Simulation summary

| formula | space group | theory | remark | result |
|---|---|---|---|---|
| orthorhombic NbNCl | No. 59 | r²SCAN | - | G 29 GPa; tensile modulus 70 GPa |
| orthorhombic Tc₉Ni | No. 38 | phonons alone in r2SCAN, at 300 K | - | electron MFP at 300 K from r²SCAN 1.9 nm |
| tetragonal K₆NiC₈ | No. 139 | r2SCAN+rVV10 | - | net spin moment 0.00 μB/atom |
| rhombohedral Mg₂Pt₃O₈ | No. 166 | DD-r2SCANH with spin-orbit coupling | - | minimum direct energy gap less the fundamental gap with the dielectric-dependent hybrid DD-r²SCANH 0.05 eV |
| hexagonal Nb₄SeS₃ | No. 187 | GGA-PBEsol | - | mass density 7.21 g/cc; decomposition energy (negative if stable) 64 meV/atom; DOS at the Fermi level 0.53 per eV per atom |
| hexagonal CoTi₄N₃ | No. 194 | r²SCAN | the magnetic order is undecided | net spin moment 0.00 μB/atom |
| rhombohedral Na₆Tl(N₃)₇ | No. 148 | r2SCAN+rVV10 | - | mass density 2.57 g/cc; decomposition energy (negative if stable) 62 meV/atom; cohesive energy Ec 4.02 eV per atom |
| orthorhombic Lu₃GeSe₂ | No. 71 | r2SCAN+rVV10 | - | formation enthalpy -1.69 eV per atom |
| Ag3SbTe4 | I-42m | r²SCAN | - | mass density 5.97 g/cc; decomposition energy (negative if stable) 43 meV/atom; cohesive energy Ec 2.58 eV per atom; DOS at the Fermi level 0.10 per eV per atom |
| orthorhombic Na₂H | No. 72 | r2SCAN+rVV10 | - | mass density 0.98 g/cc; decomposition energy (negative if stable) 181 meV/atom; cohesive energy Ec 1.55 eV per atom; DOS at the Fermi level 0.24 per eV per atom |
| rhombohedral Sb₂Te₂S | No. 166 | HSE | - | calculated direct gap Eg^dir 0.46 eV |
| Sc3Ni3Si | Cmcm | r²SCAN | - | formation enthalpy -0.61 eV per atom |